When In0.8125Al0.125Ga0.0625As/In0.25Al0.75As0.6875Sb0.3125 on In0.875Al0.125As(001) is calculated with HSE06 with spin–orbit coupling, the CBO (In$_{0.25}$Al$_{0.75}$As$_{0.6875}$Sb$_{0.3125}$ − In$_{0.8125}$Al$_{0.125}$Ga$_{0.0625}$As) is 0.877 eV, the VBO (In$_{0.8125}$Al$_{0.125}$Ga$_{0.0625}$As − In$_{0.25}$Al$_{0.75}$As$_{0.6875}$Sb$_{0.3125}$) is -0.0651 eV, the calculated bandgap of In$_{0.8125}$Al$_{0.125}$Ga$_{0.0625}$As is 0.559 eV and the calculated bandgap of In$_{0.25}$Al$_{0.75}$As$_{0.6875}$Sb$_{0.3125}$ is 1.37 eV.
When the β-Al$_{0.5}$In$_{0.25}$Ga$_{1.25}$O$_3$/β-Al$_{0.75}$Ga$_{1.25}$O$_3$ interface, pseudomorphic on β-Al$_{0.75}$Ga$_{1.25}$O$_3$(010) is calculated with a dielectric-dependent hybrid with spin–orbit coupling, the CBO (β-Al$_{0.75}$Ga$_{1.25}$O$_3$ − β-Al$_{0.5}$In$_{0.25}$Ga$_{1.25}$O$_3$) is 0.623 eV, the calculated bandgap of β-Al$_{0.5}$In$_{0.25}$Ga$_{1.25}$O$_3$ is 5.24 eV and the calculated bandgap of β-Al$_{0.75}$Ga$_{1.25}$O$_3$ is 5.97 eV.
We ran HSE06 with spin–orbit coupling on the Si$_{0.09375}$Ge$_{0.90625}$/Si$_{0.46875}$Ge$_{0.53125}$ interface, pseudomorphic on Si$_{0.375}$Ge$_{0.625}$(001) and found that its CBO (Si$_{0.46875}$Ge$_{0.53125}$ − Si$_{0.09375}$Ge$_{0.90625}$) is -0.245 eV, its VBO (Si$_{0.09375}$Ge$_{0.90625}$ − Si$_{0.46875}$Ge$_{0.53125}$) is 0.358 eV, its calculated bandgap of Si$_{0.09375}$Ge$_{0.90625}$ is 0.802 eV and its calculated bandgap of Si$_{0.46875}$Ge$_{0.53125}$ is 0.914 eV.
When the germanium/GaAs$_{0.75}$Sb$_{0.25}$ interface, pseudomorphic on Ge(110) is calculated with HSE06 with spin–orbit coupling (remark: this method failed a lab check: barrier for electrons), the CBO (GaAs$_{0.75}$Sb$_{0.25}$ − Ge) is 0.0502 eV.
When the In$_{0.1875}$Ga$_{0.8125}$As$_{0.25}$Sb$_{0.75}$/aluminum arsenide interface, pseudomorphic on In$_{0.49}$Ga$_{0.51}$As(110) is calculated with HSE06 with spin–orbit coupling, the CBO (AlAs − In$_{0.1875}$Ga$_{0.8125}$As$_{0.25}$Sb$_{0.75}$) is 0.136 eV and the calculated bandgap of AlAs is 1.83 eV.
We ran a dielectric-dependent hybrid with spin–orbit coupling on the potassium tantalate/sodium antimonate interface, pseudomorphic on SrTiO$_3$(001) (remark: this method failed a lab check: barrier for electrons) and found that its CBO (NaSbO$_3$ − KTaO$_3$) is -1.05 eV.
When the In$_{0.4375}$Ga$_{0.5625}$As$_{0.5}$Sb$_{0.5}$/In$_{0.25}$Al$_{0.75}$As$_{0.1875}$Sb$_{0.8125}$ interface, pseudomorphic on InAs(001) is calculated with HSE06 with spin–orbit coupling, the CBO (In$_{0.25}$Al$_{0.75}$As$_{0.1875}$Sb$_{0.8125}$ − In$_{0.4375}$Ga$_{0.5625}$As$_{0.5}$Sb$_{0.5}$) is 0.945 eV, the VBO (In$_{0.4375}$Ga$_{0.5625}$As$_{0.5}$Sb$_{0.5}$ − In$_{0.25}$Al$_{0.75}$As$_{0.1875}$Sb$_{0.8125}$) is 0.101 eV, the calculated bandgap of In$_{0.4375}$Ga$_{0.5625}$As$_{0.5}$Sb$_{0.5}$ is 0.334 eV and the calculated bandgap of In$_{0.25}$Al$_{0.75}$As$_{0.1875}$Sb$_{0.8125}$ is 1.38 eV.
When In0.5625Ga0.4375As/Al0.0625Ga0.9375As0.25Sb0.75 on InP(001) is calculated with HSE06 with spin–orbit coupling, the CBO (Al$_{0.0625}$Ga$_{0.9375}$As$_{0.25}$Sb$_{0.75}$ − In$_{0.5625}$Ga$_{0.4375}$As) is 0.692 eV, the VBO (In$_{0.5625}$Ga$_{0.4375}$As − Al$_{0.0625}$Ga$_{0.9375}$As$_{0.25}$Sb$_{0.75}$) is -0.594 eV, the calculated bandgap of In$_{0.5625}$Ga$_{0.4375}$As is 0.601 eV and the calculated bandgap of Al$_{0.0625}$Ga$_{0.9375}$As$_{0.25}$Sb$_{0.75}$ is 0.699 eV.
We ran a dielectric-dependent hybrid with spin–orbit coupling on the sodium antimonate/Ca$_{0.5}$Pb$_{0.5}$SnO$_3$ interface, pseudomorphic on SrTiO$_3$(001) (remark: this method failed a lab check: barrier for electrons) and found that its CBO (Ca$_{0.5}$Pb$_{0.5}$SnO$_3$ − NaSbO$_3$) is 1.83 eV.
We ran HSE06 with spin–orbit coupling on the Ge$_{0.9375}$Sn$_{0.0625}$/GaAs$_{0.5}$Sb$_{0.5}$ interface, pseudomorphic on In$_{0.2}$Ga$_{0.8}$As(110) (remark: this method failed a lab check: barrier for electrons) and found that its CBO (GaAs$_{0.5}$Sb$_{0.5}$ − Ge$_{0.9375}$Sn$_{0.0625}$) is 0.360 eV.
We ran HSE06 with spin–orbit coupling on the GaAs$_{0.3125}$Sb$_{0.6875}$/In$_{0.125}$Al$_{0.875}$As interface, pseudomorphic on In$_{0.2325}$Ga$_{0.7675}$As(001) and found that its CBO (In$_{0.125}$Al$_{0.875}$As − GaAs$_{0.3125}$Sb$_{0.6875}$) is -0.0435 eV, its VBO (GaAs$_{0.3125}$Sb$_{0.6875}$ − In$_{0.125}$Al$_{0.875}$As) is 1.21 eV, its calculated bandgap of GaAs$_{0.3125}$Sb$_{0.6875}$ is 0.731 eV and its calculated bandgap of In$_{0.125}$Al$_{0.875}$As is 1.90 eV.
We ran HSE06 with spin–orbit coupling on the Hg$_{0.625}$Cd$_{0.375}$Te/Hg$_{0.5625}$Mg$_{0.4375}$Te interface, pseudomorphic on CdTe(001) and found that its CBO (Hg$_{0.5625}$Mg$_{0.4375}$Te − Hg$_{0.625}$Cd$_{0.375}$Te) is 0.469 eV, its VBO (Hg$_{0.625}$Cd$_{0.375}$Te − Hg$_{0.5625}$Mg$_{0.4375}$Te) is 0.290 eV, its calculated bandgap of Hg$_{0.625}$Cd$_{0.375}$Te is 0.210 eV and its calculated bandgap of Hg$_{0.5625}$Mg$_{0.4375}$Te is 0.968 eV.
We ran HSE06 with spin–orbit coupling on ZnO/Mg0.375Zn0.625O on Cd0.24Zn0.76O(10−10) and found that its CBO (Mg$_{0.375}$Zn$_{0.625}$O − ZnO) is 0.493 eV, its calculated bandgap of ZnO is 2.32 eV and its calculated bandgap of Mg$_{0.375}$Zn$_{0.625}$O is 3.10 eV.
We ran a dielectric-dependent hybrid with spin–orbit coupling on the β-Al$_{0.25}$Ga$_{1.75}$O$_3$/β-Al$_{1.5}$Ga$_{0.5}$O$_3$ interface, pseudomorphic on β-Al$_{1.25}$Ga$_{0.75}$O$_3$(010) and found that its CBO (β-Al$_{1.5}$Ga$_{0.5}$O$_3$ − β-Al$_{0.25}$Ga$_{1.75}$O$_3$) is 1.31 eV, its calculated bandgap of β-Al$_{0.25}$Ga$_{1.75}$O$_3$ is 5.50 eV and its calculated bandgap of β-Al$_{1.5}$Ga$_{0.5}$O$_3$ is 7.00 eV.
When the In$_{0.75}$Ga$_{0.25}$As/aluminum antimonide interface, pseudomorphic on GaSb(110) is calculated with HSE06 with spin–orbit coupling, the CBO (AlSb − In$_{0.75}$Ga$_{0.25}$As) is 1.48 eV, the VBO (In$_{0.75}$Ga$_{0.25}$As − AlSb) is -0.166 eV, the calculated bandgap of In$_{0.75}$Ga$_{0.25}$As is 0.117 eV and the calculated bandgap of AlSb is 1.43 eV.
When the GaP$_{0.375}$Sb$_{0.625}$/In$_{0.1875}$Ga$_{0.8125}$As interface, pseudomorphic on GaAs(001) is calculated with HSE06 with spin–orbit coupling, the CBO (In$_{0.1875}$Ga$_{0.8125}$As − GaP$_{0.375}$Sb$_{0.625}$) is -0.450 eV, the VBO (GaP$_{0.375}$Sb$_{0.625}$ − In$_{0.1875}$Ga$_{0.8125}$As) is 0.565 eV, the calculated bandgap of GaP$_{0.375}$Sb$_{0.625}$ is 0.919 eV and the calculated bandgap of In$_{0.1875}$Ga$_{0.8125}$As is 1.03 eV.
We ran HSE06 with spin–orbit coupling on the In$_{0.5}$Ga$_{0.5}$As/In$_{0.0625}$Al$_{0.9375}$As interface, pseudomorphic on InP(001) and found that its CBO (In$_{0.0625}$Al$_{0.9375}$As − In$_{0.5}$Ga$_{0.5}$As) is 0.640 eV, its VBO (In$_{0.5}$Ga$_{0.5}$As − In$_{0.0625}$Al$_{0.9375}$As) is 0.368 eV, its calculated bandgap of In$_{0.5}$Ga$_{0.5}$As is 0.652 eV and its calculated bandgap of In$_{0.0625}$Al$_{0.9375}$As is 1.66 eV.
When the In$_{0.3125}$Ga$_{0.6875}$As$_{0.1875}$Sb$_{0.8125}$/In$_{0.3125}$Al$_{0.6875}$As$_{0.3125}$Sb$_{0.6875}$ interface, pseudomorphic on GaSb(001) is calculated with HSE06 with spin–orbit coupling, the CBO (In$_{0.3125}$Al$_{0.6875}$As$_{0.3125}$Sb$_{0.6875}$ − In$_{0.3125}$Ga$_{0.6875}$As$_{0.1875}$Sb$_{0.8125}$) is 0.665 eV, the VBO (In$_{0.3125}$Ga$_{0.6875}$As$_{0.1875}$Sb$_{0.8125}$ − In$_{0.3125}$Al$_{0.6875}$As$_{0.3125}$Sb$_{0.6875}$) is 0.381 eV, the calculated bandgap of In$_{0.3125}$Ga$_{0.6875}$As$_{0.1875}$Sb$_{0.8125}$ is 0.292 eV and the calculated bandgap of In$_{0.3125}$Al$_{0.6875}$As$_{0.3125}$Sb$_{0.6875}$ is 1.34 eV.
We ran HSE06 with spin–orbit coupling on the Al$_{0.5625}$Ga$_{0.4375}$N/In$_{0.125}$Al$_{0.875}$N interface, pseudomorphic on ZnO(0001) and found that its CBO (In$_{0.125}$Al$_{0.875}$N − Al$_{0.5625}$Ga$_{0.4375}$N) is 0.0225 eV, its calculated bandgap of Al$_{0.5625}$Ga$_{0.4375}$N is 3.95 eV and its calculated bandgap of In$_{0.125}$Al$_{0.875}$N is 4.15 eV.
When the Hg$_{0.1875}$Mg$_{0.8125}$S/MgS$_{0.1875}$Se$_{0.75}$Te$_{0.0625}$ interface, pseudomorphic on Zn$_{0.625}$Cd$_{0.375}$Se(001) is calculated with HSE06 with spin–orbit coupling, the CBO (MgS$_{0.1875}$Se$_{0.75}$Te$_{0.0625}$ − Hg$_{0.1875}$Mg$_{0.8125}$S) is 0.628 eV, the VBO (Hg$_{0.1875}$Mg$_{0.8125}$S − MgS$_{0.1875}$Se$_{0.75}$Te$_{0.0625}$) is -0.476 eV, the calculated bandgap of Hg$_{0.1875}$Mg$_{0.8125}$S is 3.10 eV and the calculated bandgap of MgS$_{0.1875}$Se$_{0.75}$Te$_{0.0625}$ is 3.25 eV.
We ran HSE06 with spin–orbit coupling on the In$_{0.1875}$Ga$_{0.8125}$As/AlAs$_{0.0625}$P$_{0.9375}$ interface, pseudomorphic on GaAs(001) and found that its CBO (AlAs$_{0.0625}$P$_{0.9375}$ − In$_{0.1875}$Ga$_{0.8125}$As) is -0.120 eV, its VBO (In$_{0.1875}$Ga$_{0.8125}$As − AlAs$_{0.0625}$P$_{0.9375}$) is 0.956 eV, its calculated bandgap of In$_{0.1875}$Ga$_{0.8125}$As is 1.03 eV and its calculated bandgap of AlAs$_{0.0625}$P$_{0.9375}$ is 1.87 eV.
We ran HSE06 with spin–orbit coupling on the Ge$_{0.90625}$Sn$_{0.09375}$/silicon interface, pseudomorphic on Ge(001) and found that its CBO (Si − Ge$_{0.90625}$Sn$_{0.09375}$) is -0.719 eV, its VBO (Ge$_{0.90625}$Sn$_{0.09375}$ − Si) is 0.728 eV, its calculated bandgap of Ge$_{0.90625}$Sn$_{0.09375}$ is 0.459 eV and its calculated bandgap of Si is 0.469 eV.
We ran HSE06 with spin–orbit coupling on the Si$_{0.75}$Ge$_{0.25}$/germanium interface, pseudomorphic on Si$_{0.75}$Ge$_{0.25}$(001) and found that its CBO (Ge − Si$_{0.75}$Ge$_{0.25}$) is 0.348 eV, its VBO (Si$_{0.75}$Ge$_{0.25}$ − Ge) is -0.784 eV, its calculated bandgap of Si$_{0.75}$Ge$_{0.25}$ is 1.02 eV and its calculated bandgap of Ge is 0.583 eV.
When the indium arsenide/In$_{0.4375}$Al$_{0.5625}$As interface, pseudomorphic on InP(001) is calculated with HSE06 with spin–orbit coupling, the CBO (In$_{0.4375}$Al$_{0.5625}$As − InAs) is 0.780 eV, the VBO (InAs − In$_{0.4375}$Al$_{0.5625}$As) is 0.429 eV, the calculated bandgap of InAs is 0.319 eV and the calculated bandgap of In$_{0.4375}$Al$_{0.5625}$As is 1.53 eV.
We ran HSE06 with spin–orbit coupling on the In$_{0.6875}$Al$_{0.3125}$P/germanium interface, pseudomorphic on Ge(110) (remark: this method failed a lab check: barrier for electrons) and found that its CBO (Ge − In$_{0.6875}$Al$_{0.3125}$P) is -0.226 eV.
When β-Ga2O3/β-Al1.5Ga0.5O3 on β-Al0.5Ga1.5O3(010) is calculated with a dielectric-dependent hybrid with spin–orbit coupling, the CBO (β-Al$_{1.5}$Ga$_{0.5}$O$_3$ − β-Ga$_2$O$_3$) is 1.49 eV, the calculated bandgap of β-Ga$_2$O$_3$ is 5.16 eV and the calculated bandgap of β-Al$_{1.5}$Ga$_{0.5}$O$_3$ is 6.78 eV.
We ran HSE06 with spin–orbit coupling on the In$_{0.4375}$Ga$_{0.5625}$As/AlAs$_{0.625}$Sb$_{0.375}$ interface, pseudomorphic on GaAs(001) and found that its CBO (AlAs$_{0.625}$Sb$_{0.375}$ − In$_{0.4375}$Ga$_{0.5625}$As) is 0.418 eV, its calculated bandgap of In$_{0.4375}$Ga$_{0.5625}$As is 0.784 eV and its calculated bandgap of AlAs$_{0.625}$Sb$_{0.375}$ is 1.18 eV.
We ran HSE06 with spin–orbit coupling on In0.625Ga0.375As/InP on InP(001) and found that its CBO (InP − In$_{0.625}$Ga$_{0.375}$As) is 0.377 eV, its VBO (In$_{0.625}$Ga$_{0.375}$As − InP) is 0.472 eV, its calculated bandgap of In$_{0.625}$Ga$_{0.375}$As is 0.536 eV and its calculated bandgap of InP is 1.38 eV.
We ran HSE06 with spin–orbit coupling on the Ge$_{0.90625}$Sn$_{0.09375}$/Si$_{0.46875}$Ge$_{0.53125}$ interface, pseudomorphic on Si$_{0.5}$Ge$_{0.5}$(001) and found that its CBO (Si$_{0.46875}$Ge$_{0.53125}$ − Ge$_{0.90625}$Sn$_{0.09375}$) is -0.116 eV, its VBO (Ge$_{0.90625}$Sn$_{0.09375}$ − Si$_{0.46875}$Ge$_{0.53125}$) is 0.696 eV, its calculated bandgap of Ge$_{0.90625}$Sn$_{0.09375}$ is 0.385 eV and its calculated bandgap of Si$_{0.46875}$Ge$_{0.53125}$ is 0.965 eV.
When the indium arsenide/Al$_{0.5625}$Ga$_{0.4375}$As$_{0.4375}$Sb$_{0.5625}$ interface, pseudomorphic on InP(110) is calculated with HSE06 with spin–orbit coupling, the CBO (Al$_{0.5625}$Ga$_{0.4375}$As$_{0.4375}$Sb$_{0.5625}$ − InAs) is 1.08 eV, the VBO (InAs − Al$_{0.5625}$Ga$_{0.4375}$As$_{0.4375}$Sb$_{0.5625}$) is -0.0401 eV, the calculated bandgap of InAs is 0.375 eV and the calculated bandgap of Al$_{0.5625}$Ga$_{0.4375}$As$_{0.4375}$Sb$_{0.5625}$ is 1.41 eV.
We ran HSE06 with spin–orbit coupling on the In$_{0.375}$Ga$_{0.625}$As$_{0.4375}$Sb$_{0.5625}$/Al$_{0.875}$Ga$_{0.125}$Sb interface, pseudomorphic on InAs(001) and found that its CBO (Al$_{0.875}$Ga$_{0.125}$Sb − In$_{0.375}$Ga$_{0.625}$As$_{0.4375}$Sb$_{0.5625}$) is 0.876 eV, its VBO (In$_{0.375}$Ga$_{0.625}$As$_{0.4375}$Sb$_{0.5625}$ − Al$_{0.875}$Ga$_{0.125}$Sb) is 0.158 eV, its calculated bandgap of In$_{0.375}$Ga$_{0.625}$As$_{0.4375}$Sb$_{0.5625}$ is 0.323 eV and its calculated bandgap of Al$_{0.875}$Ga$_{0.125}$Sb is 1.36 eV.
We ran HSE06 with spin–orbit coupling on the In$_{0.5}$Ga$_{0.5}$As/In$_{0.0625}$Al$_{0.0625}$Ga$_{0.875}$As interface, pseudomorphic on In$_{0.25}$Al$_{0.75}$As(001) and found that its CBO (In$_{0.0625}$Al$_{0.0625}$Ga$_{0.875}$As − In$_{0.5}$Ga$_{0.5}$As) is 0.249 eV, its VBO (In$_{0.5}$Ga$_{0.5}$As − In$_{0.0625}$Al$_{0.0625}$Ga$_{0.875}$As) is 0.0507 eV, its calculated bandgap of In$_{0.5}$Ga$_{0.5}$As is 0.727 eV and its calculated bandgap of In$_{0.0625}$Al$_{0.0625}$Ga$_{0.875}$As is 1.03 eV.